DFT results

Crystal, Symmetry, Case, Method, Result, experiment
VAu5As, P4/mmm, constrained to the VPd5As lattice, hybrid DFT (HSE06), magnetic moment per atom 0.4 Bohr magnetons per atom, -
La2CoIn8, P4/mmm, -, DFT-PBEsol, minimum optical phonon frequency ω_min at the Γ point (imaginary modes negative) 47.21 cm^-1, -
silver, Pm-3n, -, hybrid DFT (HSE06), calculated E_gap 0.0 eV, "Ag (phase not stated): band gap = 0 eV (a metal, no gap)"
Sn6S5, C2/m, -, TM, DOS near E_F (about ±0.4 eV) 0.302 states/eV per atom, -